DFT (PBEsol) gives the (101) surface plane of CuHf<sub>4</sub>P in P4/mcc (film thickness 6.0 Å) a work function of 3.64 eV.

HSE06 hybrid DFT predicts that arsenic at the palladium position (AsPd) in In<sub>7</sub>Pd<sub>3</sub> in Im-3m (1/12 substitution) has a substitution energy of 2.41 eV.